First-principles data

At the transition-state theory on r2SCAN+rVV10 with PBEsol's prefactor level, Rh/Mo(100) (single adatom) (remark: this method missed its lab check on barriers; the slab's magnetism may be an artefact) shows a jump rate per path along the easiest diffusion direction at 25 °C of 0.00014 s⁻¹, a jump rate per path along the easiest diffusion direction at 100 °C of 0.26 s⁻¹, a jump rate per path along the easiest diffusion direction at 250 °C of 1300 s⁻¹ and a jump rate per path along the easiest diffusion direction at 400 °C of 150000 s⁻¹.
At the r2SCAN level, the O_{i} defect in c-indium oxide (charge -2, C3 symmetry, local vibrational mode: the 3rd highest of 3, 2-fold degenerate) (remark: less sure, as it changed much in a smaller cell; may lie within the host's longitudinal optical band) shows a fraction of the mode's kinetic energy localized on the defect's O atom of 0.13, a kinetic-energy fraction of the mode on an O neighbour 2.61 Å from the defect's O (largest among 3 such O atoms) of 0.11, a kinetic-energy fraction of the mode on an O neighbour 2.61 Å from the defect's O (2nd largest among 3 such O atoms) of 0.11, a fraction of the mode's kinetic energy on the 3rd-highest of the 3 O atoms 2.61 Å from the defect's O of 0.11, a squared amplitude of the normalized mass-weighted eigenvector on a nearby O atom (larger value of 2 such atoms) of 0.05 and a squared amplitude of the normalized mass-weighted eigenvector on a nearby O atom (smaller value of 2 such atoms) of 0.05.
At the DD-PBE0 on HSE06 geometries level, the Ru_{Al} defect in corundum (alumina) (charge +2, spin 3/2, about C3 symmetry, nucleus: Al with 6 O at 1.80 to 2.06 Å, 2.88 Å from the atom with the most spin, mean of 3 alike) shows a ²⁷Al quadrupolar coupling constant of -3.55 MHz and a spin density integrated over the atom's Voronoi cell of 0.003 electrons.
At the HSE06-D3(BJ)//r2SCAN+rVV10 level, the reaction OH* + NH3 → NH2* + H2O (surface group's replacement) on hydroxylated wurtzite ZnO(0001), with 5.6 bridging OH per nm² (1.08 nm² cell) (remark: not checked against measurements; the polar slab has an unscreened field; the product isn't quite the equation's) shows an activation energy from the adsorbed state of 0.41 eV, a relative energy of the transition state (zero = separated reactants) of -0.78 eV, a ΔE‡_rev (adsorbed products) of 0.01 eV and an energetic span δE, max(Ej − Ei) with state j after state i, desorption included of 1.52 eV.
At the PBEsol + non-self-consistent spin-orbit coupling on rescaled r2SCAN geometries level, a free-standing 0.44 nm thick (10-10) film of Ta2N [P-3m1] (5 atomic layers, both faces Ta-terminated and cut 0.89 Å above the next Ta layer, 300 K, current along [0001]) (remark: not checked against measurements) shows a ballistic conductance per unit width at E − EF = -0.2 eV of 5.25 G₀/nm, a ballistic conductance per unit width at E − EF = -0.1 eV of 4.98 G₀/nm, a ballistic conductance per unit width at E − EF = +0.1 eV of 4.63 G₀/nm and a ballistic conductance per unit width at E − EF = +0.2 eV of 4.37 G₀/nm.
At the LAK on r2SCAN geometries level, an In atom (neighbours O at 2.06, 2.12, 2.18 and 2.27 Å; nearest metal Zn at 2.75 Å; 2.03 Å from the defect) with the most spin in its sphere at an O vacancy holding one H (charge 0; as H on metal; the missing O was bonded to 2 In and 2 Zn; nearest metals Zn at 1.9 Å, In at 2.0 Å, In at 2.0 Å, Zn at 2.3 Å and Zn at 3.1 Å) in amorphous phase of In-Ga-Zn-O with 5:1:6 cation stoichiometry (remark: a learned potential made the glass; it may ionize in a larger cell; this form is never the stable one in HSE06) shows a spin-up minus spin-down s-electron count in the atomic PAW sphere of 0.083 electrons, a np↑ − np↓ within the atomic PAW sphere of 0.069 electrons and a d contribution to the atomic spin moment inside the PAW sphere of 0.007 electrons.
At the r2SCAN level, a Zn atom (bonded to 3 O and 1 H; to 4 O without the defect; 1.79 Å from the defect) at an O vacancy holding one H (charge +1; as H on metal; the missing O was bonded to 1 Ga and 2 Zn; nearest metals Ga at 1.8 Å, Zn at 1.9 Å, Zn at 2.4 Å, Zn at 3.3 Å and Zn at 3.6 Å) in amorphous Ga-Zn oxide (Ga:Zn = 1:5) (remark: such values missed their lab check; a learned potential made the glass; the sign means little, as η is near 1) shows a C_Q(⁶⁷Zn) of -18.7 MHz and a quadrupolar asymmetry of 1.
According to HISS, C at an interstitial site near the interface between (11-20)-oriented 4H-SiC and its SiO2 overlayer (0.7 Å into the amorphous SiO2 from interface 2, bonded to 1 C + 1 O at charge +2, bonded to 1 C + 1 O + 1 Si at charge -2) (remark: one site in one model; one charge is only metastable; the same calculation in HSE06 missed its lab check) has a defect level (-1/-2) above EV of 4H-SiC of 4.80 eV.